* W(110) (clean surface), reaction [C4H9O3P]H* + MoO2Cl2 → [C4H9O3P]MoOCl2(OH)* at a full inhibitor layer of butylphosphonic acid (bound by BuPO3H2 → PC4H10O3* + ½ H2; 5.4 per nm²), less one molecule per cell,, in-plane cell area 1.48 nm², pressure of the gas 10 Pa: transition-state theory on rev-vdW-DF2//r2SCAN+rVV10 (remark: not checked against measurements; from a constrained structure, not a true saddle; its electronic state is in doubt; the reference layer relaxed to a lower form; the top may be a constrained point on the way into the layer; with estimated vibrations) base-10 logarithm of the reactive sticking coefficient, 400 °C -3.6
* the gas-phase addition OsO4 + H2 → OsH(O)3(OH): transition-state theory with Eckart tunneling on ωB97M-V//ωB97X-D3(BJ) (remark: not checked against measurements; may be far slower at low pressure) log10 P_rxn (per collision, T = 100 °C, high-pressure limit) -32.5, log10 P_rxn (per collision, T = 200 °C, high-pressure limit) -27.1, log10 P_rxn (per collision, T = 300 °C, high-pressure limit) -23.1, log10 P_rxn (per collision, T = 400 °C, high-pressure limit) -20.1
* the gas-phase oxygen transfer MoO2Br2 + CO → MoOBr2 + CO2: transition-state theory with Eckart tunneling on ωB97M-V//ωB97X-D3(BJ) (remark: this method missed its lab check on rates; needs a change of spin, so may be far slower) base-10 logarithm of the high-pressure-limit probability of reaction per collision on the singlet potential energy surface at 100 °C -22.9, base-10 logarithm of the high-pressure-limit probability of reaction per collision on the singlet potential energy surface at 200 °C -19.1, base-10 logarithm of the high-pressure-limit probability of reaction per collision on the singlet potential energy surface at 300 °C -16.5, base-10 logarithm of the high-pressure-limit probability of reaction per collision on the singlet potential energy surface at 400 °C -14.7
* formation of BBr2 and SiBrCl3 from BBr3 and SiCl3 via gas-phase abstraction: transition-state theory with Eckart tunneling on ωB97M-V//ωB97X-D3(BJ) log10 P_rxn (per collision, T = 100 °C, high-pressure limit) -12.4, log10 P_rxn (per collision, T = 200 °C, high-pressure limit) -11.0, log10 P_rxn (per collision, T = 300 °C, high-pressure limit) -10.1, log10 P_rxn (per collision, T = 400 °C, high-pressure limit) -9.4
* Mo(110) (clean surface), reaction InMe3 → InMe2* + Me* (InMe3 = trimethylindium) at a full inhibitor layer of aniline (bound by aniline → C6H6N* + ½ H2; 2.6 per nm²), less one molecule per cell,, in-plane cell area 1.54 nm², pressure of the gas 10 Pa: transition-state theory on optB88-vdW//r2SCAN+rVV10 (remark: not checked against measurements; an upper limit; with estimated vibrations) base-10 logarithm of the reactive sticking coefficient, 250 °C 0.0
* gas-phase abstraction Ir(MeCp)(chd) + H → Ir(cyclo[C(CH2)CHCHCHCH])(chd) + H2, chd: 1,3-cyclohexadiene: transition-state theory with Eckart tunneling on ωB97M-V//ωB97X-D3(BJ) (remark: not checked against measurements) log10 P_rxn (per collision, T = 100 °C, high-pressure limit) -6.5, log10 P_rxn (per collision, T = 200 °C, high-pressure limit) -5.8, log10 P_rxn (per collision, T = 300 °C, high-pressure limit) -5.2, log10 P_rxn (per collision, T = 400 °C, high-pressure limit) -4.8
* gas-phase reaction MoOF4 + Si(NH2)4 → MoO(NHSi(NH2)3)F3 + HF, second reactant: a molecular model of an amino group; surface modeled: silicon nitride: transition-state theory with Eckart tunneling on ωB97M-V//ωB97X-D3(BJ) (remark: not checked against measurements; part of the path wasn't followed, so the barrier may be higher) log10 P_rxn (per collision, T = 100 °C, high-pressure limit) -7.3, log10 P_rxn (per collision, T = 200 °C, high-pressure limit) -6.8, log10 P_rxn (per collision, T = 300 °C, high-pressure limit) -6.4, log10 P_rxn (per collision, T = 400 °C, high-pressure limit) -6.2
* bare Pt(111), reaction [C2H3O2]* + MoCl5 → Cl* + [C2H3O2]MoCl4* at a full inhibitor layer of acetic acid (bound by AcOH → C2H3O2* + ½ H2; 7.2 per nm²), 1.67 nm² cell, gas at 10 Pa: transition-state theory on optB88-vdW//r2SCAN+rVV10 (remark: not checked against measurements; an unconfirmed saddle; each molecule is taken to wait as the bound ion; with estimated vibrations) base-10 logarithm of the reactive sticking coefficient, 400 °C -15.9
* gas-phase conversion of InCl3 to In(SiCl3)Cl2 via silylation by SiHCl3 with release of HCl: transition-state theory with Eckart tunneling on ωB97M-V//ωB97X-D3(BJ) (remark: not checked against measurements) log10 P_rxn (per collision, T = 100 °C, high-pressure limit) -26.3, log10 P_rxn (per collision, T = 200 °C, high-pressure limit) -21.9, log10 P_rxn (per collision, T = 300 °C, high-pressure limit) -19.0, log10 P_rxn (per collision, T = 400 °C, high-pressure limit) -17.0
* Cu2O(100) with 5.6 bridging OH per nm² (a model of copper's native oxide), reaction [C4H9S]* + Ru(EtCp)2 → EtCp* + [C4H9S]Ru(EtCp) (Ru(EtCp)2 = bis(ethylcyclopentadienyl)ruthenium) at a full inhibitor layer of butanethiol (bound by BuSH + OH* → C4H9S* + H2O; 5.6 per nm²), 1.43 nm² cell, gas at 10 Pa: transition-state theory on optB88-vdW//r2SCAN+rVV10 (remark: not checked against measurements; a surface atom is drawn up, over an unknown barrier; an inhibitor lifts off the surface, over an unknown barrier; from a constrained structure, not a true saddle; with estimated vibrations) base-10 logarithm of the reactive sticking coefficient, 250 °C -57.0
* gas-phase reaction SiCl3(CH2CH2CH3) + Si(OCH3)(OSiH3)3 → Si(OSiH3)3(OSiCl2(CH2CH2CH3)) + CH3Cl, second reactant: a molecular model of a methoxy group; surface modeled: silica: transition-state theory with Eckart tunneling on ωB97M-V//ωB97X-D3(BJ) (remark: not checked against measurements) log10 P_rxn (per collision, T = 100 °C, high-pressure limit) -39.8, log10 P_rxn (per collision, T = 200 °C, high-pressure limit) -33.1, log10 P_rxn (per collision, T = 300 °C, high-pressure limit) -28.6, log10 P_rxn (per collision, T = 400 °C, high-pressure limit) -25.5
* hydroxylated monoclinic ZrO2(-111), with 4.5 bridging OH per nm², reaction O-H* + HfCl4 → O-HfCl3* + HCl at a full inhibitor layer of aniline (bound by aniline + OH* → C6H6N* + H2O; 2.3 per nm²), 1.33 nm² cell, gas at 10 Pa: transition-state theory on r2SCAN+rVV10 (remark: not checked against measurements; an unconfirmed saddle; with estimated vibrations) base-10 logarithm of the reactive sticking coefficient, 250 °C 0.0
* Ru(0001) (clean surface), reaction Al(iBu)3 → AlC4H9* + C4H9* + C4H9* (in which further bonds part too; Al(iBu)3 = triisobutylaluminium), in-plane cell area 1.57 nm², pressure of the gas 10 Pa: transition-state theory on r2SCAN+rVV10 (remark: this method missed its lab check on sticking probabilities; an upper limit; no saddle was found) base-10 logarithm of the reactive sticking coefficient, 250 °C 0.0
* gas-phase formation of SiHCl2CH3 and Al(CH3)2Cl from SiHCl3 and Al(CH3)3 via ligand exchange: transition-state theory with Eckart tunneling on ωB97M-V//ωB97X-D3(BJ) (remark: not checked against measurements) log10 P_rxn (per collision, T = 100 °C, high-pressure limit) -15.0, log10 P_rxn (per collision, T = 200 °C, high-pressure limit) -13.1, log10 P_rxn (per collision, T = 300 °C, high-pressure limit) -11.8, log10 P_rxn (per collision, T = 400 °C, high-pressure limit) -10.8
* bare TiN(100), reaction Mo(PhEt)2 → C16H19Mo* + H* (by C-H scission, on the surface's metal atoms; Mo(PhEt)2 = bis(ethylbenzene)molybdenum) at a full inhibitor layer of butanethiol (bound by BuSH → C4H9S* + ½ H2; 5.6 per nm²), 1.78 nm² cell, gas at 10 Pa: transition-state theory on r2SCAN+rVV10 (remark: not checked against measurements; a structure isn't fully relaxed; from a constrained structure, not a true saddle; the inhibitors move aside, over an unknown barrier; the reference layer relaxed to a lower form; with estimated vibrations) base-10 logarithm of the reactive sticking coefficient, 250 °C -43.6
* gas-phase reaction Hf(CH3O)3Cp + HOSiH2OSiH2OH → Hf(OSiH2OSiH2OH)(CH3O)2Cp + CH3OH, path: direct proton transfer from the second OH; second reactant: a molecular model of a pair of neighbouring silanols; surface modeled: silica: transition-state theory with Eckart tunneling on ωB97M-V//ωB97X-D3(BJ) (remark: not checked against measurements; overstated, as the saddle lies below the reactants) log10 P_rxn (per collision, T = 100 °C, high-pressure limit) -1.8, log10 P_rxn (per collision, T = 200 °C, high-pressure limit) -3.4, log10 P_rxn (per collision, T = 300 °C, high-pressure limit) -4.3, log10 P_rxn (per collision, T = 400 °C, high-pressure limit) -5.0
* Cu(111) (clean surface), reaction AlHMe2 → AlMe2* + H* (AlHMe2 = hydridodimethylaluminium), in-plane cell area 0.88 nm², pressure of the gas 10 Pa: transition-state theory on optB88-vdW//r2SCAN+rVV10 (remark: r2SCAN+rVV10 missed its lab check on sticking probabilities; no saddle was found) base-10 logarithm of the reactive sticking coefficient, 250 °C 0.0
* amorphous WO3 with 4.1 OH per nm² (a model of tungsten's native oxide), reaction O-H* + Ru(EtCp)2 → O-Ru(EtCp)* + EtCpH (Ru(EtCp)2 = bis(ethylcyclopentadienyl)ruthenium) at a full inhibitor layer of (dimethylamino)trimethylsilane (bound by SiMe3(NMe2) + H* → SiC3H9* + C2H7N; 2.7 per nm²), less one molecule per cell,, 1.46 nm² cell, gas at 10 Pa: transition-state theory on optB88-vdW//r2SCAN+rVV10 (remark: not checked against measurements; no saddle was found; one patch of a glass that a learned potential made; the products lie above the transition state; with estimated vibrations) base-10 logarithm of the reactive sticking coefficient, 250 °C -21.4
* amorphous Si3N4 surface with 4.3 NH2 nm⁻² and 4.3 NH nm⁻², reaction N-H* + SiCl4 → N-SiCl3* + HCl, in-plane cell area 1.16 nm², pressure of the gas 10 Pa: transition-state theory on r2SCAN+rVV10 (remark: this method missed its lab check on sticking probabilities; its edge-sharing tetrahedra may be unusually reactive; one patch of a glass that a learned potential made; the slab has a lower form) base-10 logarithm of the reactive sticking coefficient, 250 °C -1.3
* amorphous Ta2O5 surface with an OH density of 4.7 nm⁻², reaction O-H* + Ru(EtCp)2 → O-Ru(EtCp)* + EtCpH (Ru(EtCp)2 = bis(ethylcyclopentadienyl)ruthenium) at a full inhibitor layer of butanethiol (bound by BuSH + OH* → C4H9S* + H2O; 3.1 per nm²), less one molecule per cell,, in-plane cell area 1.27 nm², pressure of the gas 10 Pa: transition-state theory on optB88-vdW//r2SCAN+rVV10 (remark: not checked against measurements; no saddle was found; one patch of a glass that a learned potential made; the products lie above the transition state; the slab has a lower form; with estimated vibrations) base-10 logarithm of the reactive sticking coefficient, 250 °C -6.3
* gas-phase ligand exchange Pt(CH3)2(cod) + AlCl3 → Pt(CH3)(cod)Cl + Al(CH3)Cl2, cod: 1,5-cyclooctadiene: transition-state theory with Eckart tunneling on ωB97M-V//ωB97X-D3(BJ) (remark: not checked against measurements; part of the path wasn't followed, so the barrier may be higher; overstated, as the saddle lies below the reactants) log10 P_rxn (per collision, T = 100 °C, high-pressure limit) -1.0, log10 P_rxn (per collision, T = 200 °C, high-pressure limit) -0.7, log10 P_rxn (per collision, T = 300 °C, high-pressure limit) -0.9, log10 P_rxn (per collision, T = 400 °C, high-pressure limit) -1.5
* addition channel of the gas-phase RuOF4 + H2O reaction leading to Ru(OH)2F4: transition-state theory with Eckart tunneling on ωB97M-V//ωB97X-D3(BJ) (remark: not checked against measurements; spin-contaminated; needs a change of spin, so may be far slower; may be far slower at low pressure) log_10(reactive collisions/total collisions) at 100 °C for the triplet path in the high-P limit -18.8, log_10(reactive collisions/total collisions) at 200 °C for the triplet path in the high-P limit -15.6, log_10(reactive collisions/total collisions) at 300 °C for the triplet path in the high-P limit -13.4, log_10(reactive collisions/total collisions) at 400 °C for the triplet path in the high-P limit -11.8
* gas-phase proton-transfer reaction AlCl3 + HCOOH → Al(HCOO)Cl2 + HCl: transition-state theory with Eckart tunneling on ωB97M-V//ωB97X-D3(BJ) (remark: this method missed its lab check on rates; overstated, as the saddle lies below the reactants) log10 P_rxn (per collision, T = 100 °C, high-pressure limit) -0.7, log10 P_rxn (per collision, T = 200 °C, high-pressure limit) -1.5, log10 P_rxn (per collision, T = 300 °C, high-pressure limit) -2.0, log10 P_rxn (per collision, T = 400 °C, high-pressure limit) -2.3
* gas-phase ligand exchange SiH3N(CH3)2 + SiH3N(CH3)2 → SiH2(N(CH3)2)2 + SiH4: transition-state theory with Eckart tunneling on ωB97M-V//ωB97X-D3(BJ) (remark: not checked against measurements) log10 P_rxn (per collision, T = 100 °C, high-pressure limit) -16.9, log10 P_rxn (per collision, T = 200 °C, high-pressure limit) -14.8, log10 P_rxn (per collision, T = 300 °C, high-pressure limit) -13.4, log10 P_rxn (per collision, T = 400 °C, high-pressure limit) -12.4
* gas-phase oxidative addition of SiH2Cl2 to [Rh(acac)(cod)] to give [RhH(SiHCl2)(acac)(cod)], acac: acetylacetonate, cod: 1,5-cyclooctadiene: transition-state theory with Eckart tunneling on ωB97M-V//ωB97X-D3(BJ) (remark: this method missed its lab check on rates; may be far slower at low pressure) log10 P_rxn (per collision, T = 100 °C, high-pressure limit) -7.4, log10 P_rxn (per collision, T = 200 °C, high-pressure limit) -7.2, log10 P_rxn (per collision, T = 300 °C, high-pressure limit) -7.1, log10 P_rxn (per collision, T = 400 °C, high-pressure limit) -7.0
* amorphous Al2O3 surface with an OH density of 7.2 nm⁻², reaction O-H* + Hf(OiPr)4 → O-Hf(OiPr)3* + iPrOH (Hf(OiPr)4 = tetraisopropoxohafnium), in-plane cell area 2.22 nm², pressure of the gas 10 Pa: transition-state theory on optB88-vdW//r2SCAN+rVV10 (remark: r2SCAN+rVV10 missed its lab check on sticking probabilities; a higher saddle may lie on the way; an upper limit; no saddle was found; one patch of a glass that a learned potential made; the slab has a lower form) base-10 logarithm of the reactive sticking coefficient, 250 °C 0.0
* gas-phase oxidative addition IrCp(CO) + CH3OH → IrH(CH3O)Cp(CO): transition-state theory with Eckart tunneling on ωB97M-V//ωB97X-D3(BJ) (remark: this method missed its lab check on rates; needs a change of spin, so may be far slower; overstated, as the saddle lies below the reactants; may be far slower at low pressure; a path in another spin may be far faster; strong spin-orbit coupling is left out) base-10 logarithm of the high-pressure-limit probability of reaction per collision on the singlet potential energy surface at 100 °C -1.5, base-10 logarithm of the high-pressure-limit probability of reaction per collision on the singlet potential energy surface at 200 °C -2.5, base-10 logarithm of the high-pressure-limit probability of reaction per collision on the singlet potential energy surface at 300 °C -3.1, base-10 logarithm of the high-pressure-limit probability of reaction per collision on the singlet potential energy surface at 400 °C -3.5
* the gas-phase addition MoO2F2 + SiH2Cl2 → MoO(SiH2ClO)ClF2: transition-state theory with Eckart tunneling on ωB97M-V//ωB97X-D3(BJ) (remark: not checked against measurements; may be far slower at low pressure) log10 P_rxn (per collision, T = 100 °C, high-pressure limit) -13.8, log10 P_rxn (per collision, T = 200 °C, high-pressure limit) -12.1, log10 P_rxn (per collision, T = 300 °C, high-pressure limit) -11.0, log10 P_rxn (per collision, T = 400 °C, high-pressure limit) -10.2
* gas-phase abstraction Al(CH3CH(CH3)O)(CH3)2 + OH → Al(CH3CH(CH3)O)(CH2)(CH3) + H2O: transition-state theory with Eckart tunneling on ωB97M-V//ωB97X-D3(BJ) (remark: in ωB97M-V at 300 °C it's limited by collisions, so only an upper bound; overstated, as the saddle lies below the reactants; the pair may be trapped as a complex) log10 P_rxn (per collision, T = 100 °C, high-pressure limit) 0.0, log10 P_rxn (per collision, T = 200 °C, high-pressure limit) 0.0, log10 P_rxn (per collision, T = 300 °C, high-pressure limit) 0.0, log10 P_rxn (per collision, T = 400 °C, high-pressure limit) 0.0
* the gas-phase reaction Mo(CO)5 + C6H5OH → MoH(OC6H5)(CO)5, second reactant: a molecular model of a phenolic hydroxyl; surface modeled: an oxidised carbon mask, or a resist: transition-state theory with Eckart tunneling on ωB97M-V//ωB97X-D3(BJ) (remark: not checked against measurements) log10 P_rxn (per collision, T = 100 °C, high-pressure limit) -16.6, log10 P_rxn (per collision, T = 200 °C, high-pressure limit) -14.3, log10 P_rxn (per collision, T = 300 °C, high-pressure limit) -12.9, log10 P_rxn (per collision, T = 400 °C, high-pressure limit) -11.8
* the gas-phase reaction HfCp2Cl2 + cyclo[NHSiH2NHSiH2] → Hf(cyclo[NSiH2NHSiH2])CpCl2 + CpH, second reactant: a molecular model of a silazane ring of two Si; surface modeled: silicon nitride: transition-state theory with Eckart tunneling on ωB97M-V//ωB97X-D3(BJ) (remark: not checked against measurements; a structure keeps a stray imaginary mode) log10 P_rxn (per collision, T = 100 °C, high-pressure limit) -22.6, log10 P_rxn (per collision, T = 200 °C, high-pressure limit) -19.2, log10 P_rxn (per collision, T = 300 °C, high-pressure limit) -16.9, log10 P_rxn (per collision, T = 400 °C, high-pressure limit) -15.3
* a-Si2N2O with mixed termination (1.7 NH2 + 3.4 OH + 3.4 NH per nm²), reaction O-H* + SiHCl3 → O-SiHCl2* + HCl, in-plane cell area 1.18 nm², pressure of the gas 10 Pa: transition-state theory on r2SCAN+rVV10 (remark: this method missed its lab check on sticking probabilities; its edge-sharing tetrahedra may be unusually reactive; one patch of a glass that a learned potential made; the slab has a lower form) base-10 logarithm of the reactive sticking coefficient, 250 °C -3.7